Calculated properties

PET-MAD-S 1.6 (machine-learned potential) predicts that tetragonal LiCs2AsI6 (#123) ((001) biaxial strain, ε_∥ = +3%, ε_⊥ = 0) has an energy relative to the unstrained structure of 8.439 meV/atom and an avg. in-plane stress (+ = tension) of 1.070 GPa. DFT-PBE predicts that rhombohedral Ba2OTe (#166) (biaxially strained by -0.75% in the (11-20) plane) has an energy relative to the unstrained structure of 0.377 meV/atom and an avg. in-plane stress (+ = tension) of -0.223 GPa. PET-OMat-S (machine-learned potential) predicts that 3C-silicon carbide (#216) (biaxially strained by +1.5% in the (110) plane) has an energy relative to the unstrained structure of 7.730 meV/atom and an avg. in-plane stress (+ = tension) of 7.640 GPa. WC gives trigonal magnesium tin nitride (#156) (biaxially strained by +0.8% in the (11-20) plane) an energy relative to the unstrained structure of 1.143 meV/atom and an avg. in-plane stress (+ = tension) of 1.591 GPa. PET-OMAD-S (machine-learned potential) gives tetragonal Pb3S2Se (#139) (+0.5% uniaxial strain parallel to [001]) an energy relative to the unstrained structure of 0.262 meV/atom and a σ_uniaxial (tensile > 0) of 0.625 GPa. SevenNet-l3i5 (machine-learned potential) gives tetragonal ErCsSe4 (#125) (-0.8% uniaxial strain parallel to [001]) (remark: not the ground state) an energy relative to the unstrained structure of 0.228 meV/atom and a σ_uniaxial (tensile > 0) of -0.304 GPa. MACE-MPA-0 (machine-learned potential) gives Ni3Cu3Sn2 (Pm) (-3% uniaxial strain along [100], other dimensions held) an energy relative to the unstrained structure of 8.078 meV/atom and a σ_uniaxial (tensile > 0) of -6.702 GPa. SevenNet-0 (machine-learned potential) predicts that a 2D sheet of GeSb2SeTe3 (uniaxial strain of -1% parallel to the shortest primitive vector) has an energy relative to the unstrained structure of 0.336 meV/atom and a σ_2D (uniaxial, tensile positive) of -0.494 N/m. DFT (LDA) predicts that trigonal Zn3MgO4 (#156) (+1.5% uniaxial strain parallel to [0001]) has an energy relative to the unstrained structure of 1.173 meV/atom and a σ_uniaxial (tensile > 0) of 2.188 GPa. SevenNet-l3i5 (machine-learned potential) gives tetragonal PdPt2Fe6Mn (#99) (+0.5% uniaxial strain parallel to [001]) (remark: doubtful: it relaxed to a cell whose proportions differ from the given one's by over 8%) an energy relative to the unstrained structure of 0.089 meV/atom and a σ_uniaxial (tensile > 0) of 0.333 GPa. GFN1-xTB (tight binding) gives monoclinic Mo4SSe6Te (#6) (+3% uniaxial strain parallel to [010]) (remark: doubtful: it relaxed to a cell whose proportions differ from the given one's by over 8%) an energy relative to the unstrained structure of 6.224 meV/atom and a σ_uniaxial (tensile > 0) of 3.229 GPa. MACE-MPA-0 (machine-learned potential) predicts that monoclinic SnSi4Ge11 (#6) ((010) biaxial strain, ε_∥ = +2%, ε_⊥ = 0) has an energy relative to the unstrained structure of 9.806 meV/atom and an avg. in-plane stress (+ = tension) of 3.186 GPa. GFN1-xTB (tight binding) gives InGa5N6 (P31m) (-1% biaxial strain in the (10-10) plane) an energy relative to the unstrained structure of 1.549 meV/atom and an avg. in-plane stress (+ = tension) of -1.874 GPa. GFN1-xTB (tight binding) gives CuAu-ordered InGaP2 (P-4m2) (+0.75% uniaxial strain along [110]) an energy relative to the unstrained structure of 0.254 meV/atom and a σ_uniaxial (tensile > 0) of 0.456 GPa. PET-OMat-S (machine-learned potential) predicts that orthorhombic NiPtCoFe (#47) (+0.8% uniaxial strain parallel to [001]) has an energy relative to the unstrained structure of 0.497 meV/atom and a σ_uniaxial (tensile > 0) of 1.597 GPa. SevenNet-l3i5 (machine-learned potential) predicts that Ag2Mg2CO (R3m) (+1.6% biaxial strain in the (0001) plane) has an energy relative to the unstrained structure of 3.011 meV/atom and an avg. in-plane stress (+ = tension) of 1.815 GPa.